formula  symmetry  case  functional  remark  result
α-alumina  -  interstitial tantalum atom, spin magnetic moments of 2 and 1 μB in charge states -1 and -2, respectively, metastable in charge state -2  r²SCAN  one charge is never the lowest (negative U); the spin is unsure; such energies were too low in their lab check  vertical optical ionization energy, electron to the conduction band, initial charge state -2 1.95 eV; vertical photoluminescence energy for hole capture at charge -2 5.20 eV
wurtzite gallium nitride  -  oxygen–hydrogen complex (O_N–Hᵢ), spin magnetic moments of 0 and 1 μB in charge states +2 and +1, respectively, metastable in charge state +2  DD-r2SCAN  one charge is never the lowest (negative U); the pair isn't bound at some charges; such values missed their lab check  vertical optical ionization energy, electron to the conduction band, initial charge state +1 1.78 eV; vertical photoluminescence energy for hole capture at charge +1 1.91 eV
4H-silicon carbide  -  aluminum–vacancy complex (Al_Si–V_C), hexagonal (h) Si site and quasicubic (k) C site, spin moment 0 μB (q = -1) and 1 μB (q = -2), metastable at q = -1  DD-r2SCAN  the spin is unsure; a lower electronic state was found; such values missed their lab check  vertical optical ionization energy, electron to the conduction band, initial charge state -2 0.97 eV; vertical photoluminescence energy for hole capture at charge -2 2.54 eV
hexagonal lanthanum oxide  -  titanium substituting for lanthanum, spin magnetic moments of 1 and 0 μB in charge states 0 and -1, respectively, metastable in charge state -1  HSE06  a lower electronic state was found; such energies were too low in their lab check  vertical optical ionization energy, electron to the conduction band, initial charge state -1 1.31 eV
HfSiO₄ (hafnium silicate)  No. 141  fluorine substituting for oxygen, total spin moment of 0 μB in the +1 charge state and 1 μB in the 0 charge state  HISS  one charge is never the lowest (negative U); such values missed their lab check  vertical optical ionization energy, electron to the conduction band, initial charge state 0 4.66 eV; vertical photoluminescence energy for hole capture at charge 0 3.55 eV
rutile tin dioxide  -  tin vacancy, total spin moment of 2 μB in the -2 charge state and 1 μB in the -3 charge state  HISS  one charge is never the lowest (negative U); such values missed their lab check  vertical optical ionization energy, electron to the conduction band, initial charge state -3 2.54 eV; vertical photoluminescence energy for hole capture at charge -3 1.51 eV
rutile GeO2  P42/mnm  Mo on Ge's site, net spin 2 μB at charge 0 and 3 μB at charge -1  DD-r2SCAN  such values missed their lab check  vertical optical ionization energy, electron to the conduction band, initial charge state -1 1.81 eV; vertical photoluminescence energy for hole capture at charge -1 3.19 eV
alpha-quartz SiO2  P3221  Zr on Si's site next to a vacancy of Si, net spin 0 μB at charge -2 and 1 μB at charge -3, in a metastable form at charge -2  DD-r2SCAN  it has rearranged away from the named sites; the same atoms are lower as another defect; a lower electronic state was found; one charge is never the lowest (negative U); an unsure charge correction; such values missed their lab check  vertical optical ionization energy, electron to the conduction band, initial charge state -3 8.32 eV; vertical photoluminescence energy for hole capture at charge -3 2.26 eV